Calculated properties

cubic AlV6Sb in Pm-3, no. 200 / PBE / density of states within about 0.2 eV of the Fermi level: 1.526 states/eV per atom
rhombohedral Zr4C3 in R-3m, no. 166 / PBE+D3(BJ) / density of states within about 0.2 eV of the Fermi level: 0.430 states/eV per atom
TiNbRu4 in F-43m, on the lattice of TiNbCo4 / vdW-DF-cx / density of states within about 0.2 eV of the Fermi level: 0.803 states/eV per atom
monoclinic MnNi2Co in P2/m, no. 10 / LDA / density of states within about 0.2 eV of the Fermi level: 1.619 states/eV per atom / mean Fermi velocity: 2.173 10⁵ m/s / spin polarisation near the Fermi level: 5.76 % / largest spin moment on one atom: 1.912 μB
orthorhombic Ga2Zn3Ag3 in Amm2, no. 38 / rev-vdW-DF2 (remark: doubtful) / density of states within about 0.2 eV of the Fermi level: 0.261 states/eV per atom
rhombohedral ZnNi in R-3m, no. 166, lattice fixed to that of CuZn / LDA / density of states within about 0.2 eV of the Fermi level: 0.773 states/eV per atom / largest spin moment on one atom: 0.000 μB
rhombohedral InAuSbCl in R3m, no. 160, at 1.5 GPa / AM05 / density of states within about 0.2 eV of the Fermi level: 0.458 states/eV per atom / mean Fermi velocity: 6.177 10⁵ m/s
Nb2CAs MAX phase, (0001) in-plane biaxial strain of -1.2% / PBEsol / density of states within about 0.2 eV of the Fermi level: 0.377 states/eV per atom / energy relative to the unstrained cell: 3.902 meV/atom / mean in-plane stress, positive in tension: -3.331 GPa
Hf2ZrTi2N5 in Imm2, +1.6% biaxial strain in the (100) plane / PW91 / density of states within about 0.2 eV of the Fermi level: 0.408 states/eV per atom
trigonal Ge2InSbTe5 in P3m1, no. 156, under uniaxial strain of +0.8% in the [1-100] direction / r2SCAN+rVV10 / density of states within about 0.2 eV of the Fermi level: 0.273 states/eV per atom / energy relative to the unstrained cell: 0.265 meV/atom / uniaxial stress, positive in tension: 0.410 GPa
monoclinic Nb2TiHfN4 in P2/m, no. 10 / r2SCAN+rVV10 / density of states within about 0.2 eV of the Fermi level: 0.395 states/eV per atom
Cr2Fe2C in P4/mmm, +1% uniaxial strain along [001] / rev-vdW-DF2 (remark: doubtful: the average over energy may be far from the value at the Fermi level itself, and can even change the other way) / density of states within about 0.2 eV of the Fermi level: 0.910 states/eV per atom
trigonal TiHf2Se6 in P-3m1, no. 164, +2.4% biaxial strain in (11-20), no Poisson relaxation / PBEsol (remark: doubtful) / density of states within about 0.2 eV of the Fermi level: 0.128 states/eV per atom
CuAu-type PtNi / r2SCAN / density of states within about 0.2 eV of the Fermi level: 1.387 states/eV per atom / mean Fermi velocity: 3.819 10⁵ m/s
tetragonal BiSe3 in P4/mmm, no. 123, lattice fixed to that of AuSe3 / PBE / density of states within about 0.2 eV of the Fermi level: 0.488 states/eV per atom
monoclinic Al3Cu3Ru4 in C2/m, no. 12 / PBEsol / density of states within about 0.2 eV of the Fermi level: 0.781 states/eV per atom